| compound | symmetry | theory | bulk modulus K [GPa] |
|---|---|---|---|
| Nb3W5 | Im-3m | r2SCAN | 266 |
| Co2TaGa | Fm-3m | r2SCAN | 219 |
| cubic quadruple perovskite BiMn7O12 | - | r2SCAN | 204 |
| ZrCo5Si3 | P6_3/m | r2SCAN | 211 |
| W11Cr5 | Pm | PBEsol | 303 |
| KLa4Se5 | C2/m | r2SCAN | 58 |
| PdTl2As | R3m | r2SCAN+rVV10 | 41 |
| Ti15VN16 | Im-3m | r2SCAN | 293 |
| Hf4CdGa10Al | P4mm | r2SCAN+rVV10 | 112 |
| Rh2ZrGa | I4/mmm | r2SCAN | 197 |
| Rh3Cu2Sb | P-62m | r2SCAN+rVV10 | 211 |
| Mg2In5 | C2/c | r2SCAN | 43 |
| K2NiF4-type Ba2ZrS4 | - | r2SCAN+rVV10 | 63 |
| ScAl2Ge | I4/mmm | r2SCAN | 93 |
| Sc2Rh3In | P-3m1 | r2SCAN | 160 |
| C6H6ON2S2 | P2_1 | r2SCAN+rVV10 | 13 |
| AgCd2InS4 | I-42m | r2SCAN+rVV10 | 63 |
| Y2Si3O3N4 melilite | - | PBEsol | 165 |
| Mn2VO5 | C2/c | r2SCAN+U | 113 |
| Li2CuGa2 | R-3m | r2SCAN | 64 |
| Hf3Mo2Ge3 | P63/mcm | r2SCAN | 172 |
| Y7WMo8F48 | R-3 | r2SCAN+U | 8 |
| BaSr3Sn4O12 | Pm | r2SCAN | 160 |
| Sc11Cu4In9 | Cmmm | r2SCAN | 79 |
| Mn2RhTe6 | P2_1/c | r2SCAN | 49 |
| silver permanganate | P2_1/c | r2SCAN | 35 |
| Ca2Zn12Al5 | R-3m | r2SCAN | 77 |
| Pd2AgBi | Fm-3m | r2SCAN+rVV10 | 129 |
| Dy2Ir2Zn | Immm | r2SCAN | 132 |
| Cu2PSe4 | I-42m | r2SCAN | 41 |
| Ce3Pd3Bi4 | I-43d | r2SCAN+rVV10 | 73 |
| Na3SF | Pnma | r2SCAN+rVV10 | 35 |